NaTiO2F in Pna21
functional: r²SCAN
atomic volume: 11.1 Å³/atom